Simulation summary

V substituted at the Ru position in non-crystalline Ru₈₀P₂₀, averaged over sites by r2SCAN meta-GGA (remark: a learned potential made the glass) => q_Bader(V) 1.19 e, V Bader volume 9.3 Å^3, magnetic moment on V 0 μB, first-neighbour distance of the V atom 2.43 Å